DFT results

rev-vdW-DF2 run on adsorbed Ta(CH3)3Cl2 on Si-terminated TaSi2(10-12) carrying 6.5 pre-adsorbed I per nm², 1.53 nm² surface supercell (remark: the surface itself rearranges; an adsorbed state may be short-lived; the search may have missed a lower arrangement of the layer) finished: longest Ta-C bond length within the adsorbate = 2.15 Å, longest Ta-Cl bond length within the adsorbate = 2.33 Å